Q: What does TM give for the Mg_{Ag} defect in TiMo5IrAg [No. 25] (1 in 4)?
A: The DOS within ~0.4 eV of EF is 0.977 states/eV per atom.

Task: estimate the rSCAN result for the Va_{B}[0] defect in AlB2-type VB2 [No. 191] (24-atom cell).
Answer: DOS within ~0.4 eV of EF 0.366 states/eV per atom

Q: What does PET-MAD-S 1.6 (machine-learned potential) give for a (101)-oriented surface of Ti4NbGe3 [No. 140] (11.3 Å film)?
A: The γ_surf is 1.92 J m⁻².

Q: What does DFT-PBEsol give for the v_{Ag}[0] defect in AgCu4Sn [No. 216] (24-atom cell, from the pure elements)?
A: The formation enthalpy is 0.94 eV.